Simulation summary

At the rVV10 level, NbS₂H (space group R3m) shows a lowest q = 0 optical phonon frequency ν_opt (minus sign if imaginary) of 238.8 1/cm.

At the MACE-MPA-0 (machine-learned potential) level, Ta₃FeNi (space group Cmme) shows an average volume per atom of 15.3 Å³/atom.

At the vdW-DF3-opt1 level, Hf₄SnS₇Se₃ (space group P3m1) (+1.6% uniaxial deformation along [11-20]) shows a computed energy gap of 0.41 eV.

At the DFT-PBEsol level, TiGa2F8 (space group C2/m) shows a heat of formation of -2.80 eV/atom.

According to DFT (LDA), MgCr2Cl6 (space group C2/m) has a net magnetization of 0.89 μB per atom.

According to PET-OMat-S (machine-learned potential), TiV₃C₂N₂ (space group P-6m2) has an elastic modulus C44 of 156.1 GPa, a Hill-averaged Poisson ratio of 0.258, a vL (polycrystal) of 9.574 km/s, a shear sound speed (polycrystalline) of 5.466 km/s and an elastic-constant Debye temperature TD of 861.2 K.

At the PET-MAD-S 1.6 (machine-learned potential) level, cubic TiS₂ (space group Fd-3m) (-1.6% uniaxial deformation along [001]) shows a total energy per atom referenced to zero strain of 1.122 meV per atom and a uniaxial stress σ (positive in tension) of -1.151 GPa.

At the DFT (r2SCAN) level, LuZnGe (space group P6₃/mmc) (fixed LaZnGe cell) shows a bulk elastic modulus of 37 GPa.

At the optB88-vdW level, Hf4ZnGaN2 (space group P-6m2) shows an average volume per atom of 15.5 Å³/atom.

At the PBEsol+DMFT level, CrCo₇ (space group P4/mmm) shows a largest lasting magnetic moment of any d shell in the paramagnetic regime of 0.893 Bohr magnetons, a largest instantaneous d-shell moment m_inst of 2.109 Bohr magnetons and a ratio of the quasiparticle effective mass to the band mass of 1.878.

According to r2SCAN+D3(BJ), TaMoS₂Te₂ (space group P3m1) has a computed energy gap of 0.00 eV.

At the DFT (r2SCAN) level, RuCu₅ (space group P4/mmm) shows a heat of formation of 0.12 eV/atom.